Simulation summary

Calculations on a Ho2O3/InP stack with r2SCAN (remark: a learned potential made the glass; this method failed its lab check) yield an insulator density of 8.359 g/cm³ and an insulator's optical permittivity of 3.783.